## low-cristobalite SiO₂(101) (single-silanol coverage: 4.9 nm⁻²), band of the Mo-N stretch of N bonded to C and Mo (mixed with the rock of CH3 bonded to C; C-N stretch of N bonded to C and Mo; one mode per cell) at the reacting site after the step O-H* + Mo(NtBu)2(NMe2)2 → O-Mo(NtBu)2(NMe2)* + HNMe2, 1.6 nm² cell
r²SCAN+rVV10 results
remark: such values missed their lab check in r2SCAN+rVV10; the product may have lower forms
harmonic wavenumber: 1118 cm-1

## Si(001)-(2×1):H surface, band of the bend of H bonded to Ge and Si (the higher in wavenumber of 2 such; one mode per cell) at the reacting site after the step H* + H* → H2(g) (with both atoms from the first of two neighbouring top atoms that aren't dimerised (SiH-H and GeH-H); each site atom also has an outer H), 2.4 nm² cell
r²SCAN+rVV10 results
remark: the product may have lower forms
harmonic wavenumber: 723 cm-1
harmonic wavenumber with D in place of H: 520 cm-1